DFT results

TiPtRhZn [I-4m2] by MACE-MPA-0 (machine-learned potential) => elastic constant C44 90.19 GPa, Poisson's ratio (Hill average) 0.324, longitudinal speed of sound in a polycrystal 5.065 km/s, transverse speed of sound in a polycrystal 2.583 km/s, elastic Debye temperature 352.2 K